Computed values

- alpha-cristobalite SiO2 (101) surface carrying 4.9 × 10¹⁴ single silanols/cm², band of the O-H stretch of hydrogen-bonded OH bonded to Si (one mode per cell) at the reacting site after the step O-Hf(OMe)3* → O-HfH(OMe)2* + H2C=O (earlier: Hf(OMe)4 monomer binds at O-H and loses OMe as MeOH), cell area 1.6 nm²: r2SCAN+rVV10 (remark: such values missed their lab check in r2SCAN+rVV10; the product may have lower forms; rough for a hydrogen-bonded group) Morse-corrected vibrational frequency 2977 cm^-1